vdW-DF-cx gives LaY3O6 [R3] (-0.5% biaxial strain in the (0001) plane) a calculated band gap of 4.3 eV. PBEsol gives orthorhombic PbHf3Se8 [Cmmm] (-0.75% uniaxial strain along [010]) a calculated band gap of 0.0 eV. PBE predicts that trigonal TaSn2Se6 [P-3m1] has a calculated band gap of 0.0 eV. HSEsol gives trigonal Mg3Se2Te [P-3m1] a calculated band gap of 1.1 eV. r²SCAN gives tetragonal K2AuFeH6 [P4/mmm] a calculated band gap of 0.0 eV. PBE gives tetragonal LiCuI2 [P4/mmm] a calculated band gap of 0.0 eV. WC predicts that BaSrNiAsO6 [F-43m] (+3% uniaxial strain along [001]) has a calculated band gap of 0.0 eV. GW (G0W0 from PBE) gives Mg3S2Se [P3m1] a calculated band gap of 4.5 eV. HSE06@PBE gives rhombohedral In6WO12 [R-3] a calculated band gap of 3.6 eV. HSE06 predicts that tetragonal LaOF [P4/nmm] has a calculated band gap of 3.8 eV. HSE06@PBE predicts that NaCl-type BaSe (at 0.5 GPa) has a calculated band gap of 2.8 eV. Measurements on BaSe (Fm-3m) at ambient pressure find a band gap of 3.7 eV. HSE06@PBE gives LiBiHfZrO6 [I-4] a calculated band gap of 3.5 eV.